First-principles data

hydrogen-free diamond(100) (2×1) symmetric-dimer surface, surface C atom (bonded to 3 C, and to Si of the adsorbate; 0.2 Å above the adsorbate-free surface's top heavy atom) beside reacted SiMe3Cl (split into C2H6ClSi (on C) and CH3 (on C)), surface coverage 0.99 nm⁻² / r²SCAN+rVV10 (remark: other products may be lower) / smallest bond length d(C–C): 1.55 Å / maximum bond distance r_max(C–C): 1.66 Å / length of the C-Si bond to the adsorbed species: 1.96 Å